Simulation summary

Formula; Space group; Case; Theory; Remark; Result
amorphous InGaZnO4 (a-InGaZnO4); -; "O atom (bonded to 2 Ga and 2 Zn; 3.91 Å from the defect) at an O vacancy holding one H (charge +1; as H on metal; the missing O was bonded to 2 Ga and 1 Zn; nearest metals Ga at 1.8 Å, Zn at 2.0 Å, Ga at 2.8 Å, Zn at 3.2 Å and In at 3.3 Å)"; DFT-r2SCAN; "such values missed their lab check; a learned potential made the glass; the sign means little, as η is near 1"; "quadrupole coupling C_Q of ¹⁷O -1.40 MHz; field-gradient asymmetry η 0.96"
diamond cubic Si; Fd-3m; S on Si's site, charge +2, no free-carrier scattering, 1e20 defects/cm³; HSE06 (partly with r2SCAN force constants) + T-matrix and Boltzmann transport; "the same calculation in r2SCAN missed its lab check on dopants that give free carriers; from a small supercell, whose images affect the defect strongly"; "lattice thermal conductivity at 300 K (with only the defect's mass change) 172 W/(m K); lattice thermal conductivity at 300 K (with only the defect's force-constant change) 134 W/(m K)"
decomposition of adsorbed PH to H and P adatoms on the Si-terminated (10-11) face of hexagonal-phase MoSi2; -; -; r2SCAN+rVV10//rev-vdW-DF2; not checked against measurements; reaction energy (each species adsorbed separately) -0.86 eV
outward F diffusion step at the IrAl(110) surface terminated by Al and Ir; -; 2.0 F nm⁻², initial state: lowest-energy site 2.15–4.3 Å deep, final state: lowest-energy site ≤ 2.15 Å deep; BEEF-vdW + harmonic transition-state theory on rescaled rev-vdW-DF2 geometries and vibrations; "not checked against measurements; almost no barrier, so only a formal rate"; "log10 of the rate constant in s⁻¹ (200 °C) 12.4; log10 of the rate constant in s⁻¹ (300 °C) 12.5; log10 of the rate constant in s⁻¹ (400 °C) 12.5"
Cu; No. 225; C-O interstitial pair, periodic simulation cell of 108 sites; DFT-r2SCAN; "not checked against measurements; may not be converged with the k-mesh; only an order of magnitude, with no vibrational entropy"; "log10 of the equilibrium pairing constant (the pairs' concentration over the product of the lone atoms', all per host atom, in dilute solution at 100 °C) 2.4; log10 of the equilibrium pairing constant (the pairs' concentration over the product of the lone atoms', all per host atom, in dilute solution at 400 °C) 1.9"
clean Ru(0001); -; "tetraisopropoxohafnium adsorbed on a full inhibitor layer of butanethiol (bound by BuSH → C4H9S* + ½ H2; 5.7 per nm²), in-plane cell area 1.57 nm²"; transition-state theory on r2SCAN+rVV10; "not checked against measurements; with estimated vibrations"; "Arrhenius activation energy of molecular desorption (250 °C) 0.74 eV; log10 of the prefactor of molecular desorption in s⁻¹ (250 °C) 19.9; log10 of the rate constant of molecular desorption in s⁻¹ (150 °C) 11.1; log10 of the rate constant of molecular desorption in s⁻¹ (250 °C) 12.8"
O interstitial at the Σ27 boundary joining (1 -4 1) and (-11 -4 5) planes of two bcc Mo grains, asymmetric, misorientation 35.4°; -; site ranked 46 of 87 by stability with a machine-learned interatomic potential (1 = most stable), 0.79 solute atoms/nm²; r2SCAN + Landauer transport; "this method missed its lab check on pure metals' clean boundaries; the solute changed the boundary's structure"; "specific resistance added to the clean boundary's 0.053 fΩ m²; specific resistance 0.997 fΩ m²; mean electron reflection probability (incident from the (1 -4 1) grain) 55.2 %; mean electron reflection probability (incident from the (-11 -4 5) grain) 54.5 %; Landauer conductance per area 0.5503 ×10¹⁵ S/m²"
lanthanum-doped Hf0.5Zr0.5O2, monoclinic P21/c polymorph, 6.25% cation-site substitution, 1.56% of O sites vacant as compensation; -; σ = 0, single SQS configuration, Hf15Zr15La2O63; DFT-PBEsol; not checked against measurements; energy relative to the polar Pca21 phase -28.0 meV per formula unit
amorphous indium zinc oxide with an atomic In:Zn ratio of 1:1; -; "H atom (neighbours Zn at 1.69 Å (which has 3 O), In at 1.84 Å (5 O); nearest O at 2.45 and 2.54 Å) at interstitial H (charge -1; as H on metal; nearest metals Zn at 1.7 Å, In at 1.8 Å, Zn at 2.5 Å, In at 2.8 Å and Zn at 3.3 Å)"; DFT-r2SCAN; "such values missed their lab check, which had only other elements; a learned potential made the glass; usually not the lowest form at this charge"; "quadrupole coupling C_Q of ²H 0.080 MHz; field-gradient asymmetry η 0.06"
reaction TiCl4* + SiI3* → TiCl3* + SiClI3* on Si-terminated C49-TiSi2(021) (axes a < c < b); -; -; harmonic transition-state theory on optB88-vdW//rev-vdW-DF2; "the same calculation in rev-vdW-DF2 missed its lab check on barriers; the surface itself rearranges; an adsorbate has partly split; close to its periodic image, so may depend on the cell's size; DFT didn't follow the whole path"; "log10 of the forward rate constant in s⁻¹ (200 °C, per site at unit coverages) 8.4; log10 of the forward rate constant in s⁻¹ (300 °C, per site at unit coverages) 9.0; log10 of the forward rate constant in s⁻¹ (400 °C, per site at unit coverages) 9.4"
N + Y system (two neutral atoms in free space); -; head-on impact, CM-frame energies, lowest electronic state obtained; scalar-relativistic Hartree-Fock; not checked against measurements; distance of closest approach (at 3000 eV) 0.2663 Å
gaseous ScO(OH)⁺; -; doublet, cation of: hydroxooxoscandium; ωB97X-D3(BJ); -; "Hirshfeld charge on the Sc atom 1.30 e; Hirshfeld charge on the lone O on the central Sc -0.19 e; Hirshfeld charge on the hydroxo ligand -0.11 e; Hirshfeld spin population on the Sc atom 0.03; Hirshfeld spin population on the lone O on the central Sc 0.94; Hirshfeld spin population on the hydroxo ligand 0.03"
polar orthorhombic (Pca21) ZrO2 with Y on 12.5% of the cation sites and Mo on 6.25% of the cation sites; -; σ = 0, one Zr26Y4Mo2O64 SQS supercell, coherent polarization reversal with polar/spacer layer exchange; HSE06 on r2SCAN+rVV10 geometries; not checked against measurements; switching barrier 11.9 meV per formula unit
amorphous Si4O5N2; -; reaction Si-N + HF → Si-F + H-N of one molecule with one Si-N bond, at the bond with the lowest transition state found; r2SCAN+rVV10; "barely checked against measurements; a learned potential made the glass; probably about 0.2 eV too low, to judge by coupled cluster on molecules; the attacked bond doesn't fully break"; activation barrier (from the molecule's lowest state beside the bond) 0.25 eV
amorphous Al2O3 surface with an OH density of 7.2 nm⁻²; -; "HfCl4 adsorbed on a full inhibitor layer of bis(dimethylamino)dimethylsilane (bound by SiMe2(NMe2)2 + H* → SiC4H12N* + C2H7N; 1.8 per nm²), less one molecule per cell,, lateral cell area 1.11 nm², under 10 Pa of gas"; transition-state theory on r2SCAN+rVV10; "not checked against measurements; one patch of a glass that a learned potential made; the slab has a lower form; with estimated vibrations"; log10 of the equilibrium fractional coverage by the intact molecule, ignoring reactions (250 °C) 0.0
bare W(110); -; "tetrakis(ethylmethylamido)hafnium adsorbed on a full inhibitor layer of ethanol (bound by EtOH → C2H5O* + ½ H2; 6.7 per nm²), 1.48 nm² cell, gas at 10 Pa"; transition-state theory on rev-vdW-DF2//r2SCAN+rVV10; "not checked against measurements; with estimated vibrations"; log10 of the equilibrium fractional coverage by the intact molecule, ignoring reactions (250 °C) -11.2
gas-phase reaction InH2(CF3) → InH + CHF3; -; -; transition-state theory on r2SCAN-D4//PBE0-D3(BJ); not checked against measurements; "log10 of the high-pressure rate constant in s⁻¹ (200 °C) -8.1; log10 of the high-pressure rate constant in s⁻¹ (300 °C) -4.3; log10 of the high-pressure rate constant in s⁻¹ (400 °C) -1.7"
otherwise H-covered 4H-SiC(000-1); -; "reaction H2(g) + Cl* → H* + HCl(g) (exchange with a surface group; the two bonds swap partners) at a surface C atom, a neighbouring C bears H, 0.98 nm² cell"; transition-state theory on HSE06-D3(BJ)//r2SCAN+rVV10 with a ωB97M-V cluster correction; not checked against measurements; "log10 of the rate of crossing the barrier in s⁻¹ (from the gas at 1 Torr, per free site, 1100 °C) -5.7; log10 of the rate of crossing the barrier in s⁻¹ (from the gas at 1 Torr, per free site, 1350 °C) -3.9; log10 of the rate of crossing the barrier in s⁻¹ (from the gas at 1 Torr, per free site, 1600 °C) -2.5"
TaN; No. 225; randomly distributed Al_Ta substitutional defects, concentration 6% on the tantalum sublattice, 2.9 per 100 sites overall; LDA on PBEsol geometries; the perfect host distorts too; density of states at the Fermi level 0.30 states/(eV atom)
scission of surface-bound CH2C into surface-bound CH2 and a carbon adatom on the N/Ti termination of TiN(100); -; -; harmonic transition-state theory on optB88-vdW//rev-vdW-DF2; "the same calculation in rev-vdW-DF2 missed its lab check on barriers; the surface itself rearranges; only an estimate, as no saddle converged"; "log10 of the forward rate constant in s⁻¹ (200 °C) -5.2; log10 of the forward rate constant in s⁻¹ (300 °C) -1.8; log10 of the forward rate constant in s⁻¹ (400 °C) 0.4; log10 of the backward rate constant in s⁻¹ (300 °C, per site at unit coverages) 13.1"
formation of the CF3CF2CO⁺/F⁻ ion pair in electron collisions with free C2F5COF molecules; -; parent molecule: pentafluoropropionyl fluoride; r2SCAN-D4//ωB97X-D3(BJ); not checked against measurements; thermochemical threshold energy at 0 K 10.40 eV
an adlayer of NH on Pt(111); -; 1.29 nm² cell; optB88-vdW//rev-vdW-DF2; the surface itself rearranges; "mean formation energy per adsorbate (9.3 per nm², against NH3(g) and H2(g)) 1.08 eV; mean formation energy per adsorbate (11.7 per nm², against NH3(g) and H2(g)) 1.30 eV"
bcc molybdenum (110) junction with an approximately 10 Å thick melt-quenched W2B film at the interface; -; lowest total energy among 3 small samples, stack order bottom → top, close-packed rows aligned parallel; PBEsol + Landauer transport; "the same calculation in r2SCAN missed its lab check on sharp joins of pure metals; a learned potential made the glass"; "specific resistance 2.17 fΩ m²; mean electron reflection probability 72.2 %; Landauer conductance per area 0.3322 ×10¹⁵ S/m²"
a-InGaZnO (In:Ga:Zn = 4:2:3); -; "O atom (bonded to 1 In, 1 Ga and 1 Zn; 2.78 Å from the defect) at an O vacancy (charge +2; the missing O was bonded to 2 In and 2 Ga; nearest metals Ga at 2.3 Å, In at 2.3 Å, Ga at 2.6 Å, In at 2.6 Å and In at 3.4 Å)"; DFT-r2SCAN; "not checked against measurements; a learned potential made the glass; without the cell's charged background, about 0.2 eV higher per unit of positive charge; with the core hole its sign may differ"; "initial-state O 1s binding-energy shift (relative to its element's mean in the defect-free film) 0.13 eV; initial-state O 1s binding-energy shift (relative to the same atom without the defect) 0.49 eV"